According to Stillinger-Weber (force field), trigonal CdZn5S4Se2 [P3m1] has an isotropic shear modulus μ (Hill approximation) of 33.70 GPa, a VRH-averaged elastic modulus E of 88.73 GPa, a second-order elastic constant C11 of 125.1 GPa, a second-order elastic constant C12 of 56.47 GPa, a second-order elastic constant C13 of 56.22 GPa and a second-order elastic constant C33 of 138.3 GPa.
At the DFT (PBEsol) level, trigonal VMo2 [P-3m1] shows a Debye temperature from elastic constants of 456.5 K.